First-principles data

* Al<sub>4</sub>ZrTiO<sub>10</sub> in Amm2: r²SCAN (remark: without LO-TO splitting) highest zone-center phonon frequency 876 cm⁻¹